Simulation summary

According to PBEsol+SOC, rock-salt titanium carbide has a density of electronic states g(E) within roughly 0.2 eV on either side of the Fermi level of 0.153 states/eV per atom and an average Fermi velocity of 5.480 10⁵ m/s.
According to revTPSS, W3TaS7Se (space group P3m1) has a density of electronic states g(E) within roughly 0.4 eV on either side of the Fermi level of 0.174 states/eV per atom.
According to AM05, WSnNa6O8 (space group P2) has a computed minimum direct band gap of 2.569 eV.
At the MEAM (force field) level, Al2NiCo (space group Cmmm) (remark: doubtful: it relaxed to a cell whose proportions differ from the given one's by over 8%) shows a V/N of 11.9 Å³ per atom.